Calculated properties

[r2SCAN] Ba8RuNb7O28 (No. 1) (remark: the magnetic order is undecided): magnetic moment = 0.0 μB/atom
[r2SCAN+rVV10] NiMo2S4 (No. 164): magnetic moment = 0.0 μB/atom
[rev-vdW-DF2] PdGa8Ge3Br32 (No. 12): magnetic moment = 0.0 μB/atom
[HSE06] Al4GeC4 (No. 186): magnetic moment = 0.0 μB/atom